DFT results

We ran MVS on a sheet of ZrSnSe4 (zirconium tin selenide) and found that its density of states within about 0.4 eV of the Fermi level is 0.093 states/eV per atom.

When LiAg3ZrSe4 (lithium silver zirconium selenide) [P-43m] is calculated with DFT-PBEsol, the formation energy is -0.7 eV/atom.

We ran TM on the (001) surface of intermetallic VW2 [I4/mmm] (9.2 Å thick) and found that its work function is 4.4 eV.

When an As-on-Cd substitution in CdCN2 (cadmium carbodiimide) [R-3m] (site fraction 1/8) is calculated with DFT-PBEsol (remark: doubtful), the net spin moment of the cell is 0.208 μB and the largest spin moment on one atom is 0.048 μB.

We ran r2SCAN+SOC on a neutral Rh vacancy in intermetallic La4RhGa3 [Pmm2] (32 atoms per supercell) and found that its density of states within about 0.4 eV of the Fermi level is 0.913 states/eV per atom.

When the (10-11) surface of intermetallic La2Y3 [R-3m] (9.3 Å thick) is calculated with BEEF-vdW, the calculated band gap is 0.0 eV.

When PtAuAg10 [Cm] is calculated with PET-OMAD-S (machine-learned potential), the formation energy is 0.0 eV/atom.

We ran DFT-r2SCAN on a (10-11) film of Fe4Ni (about 8 Å thick ({733} on the underlying cubic axes)) and found that its calculated band gap is 0.0 eV.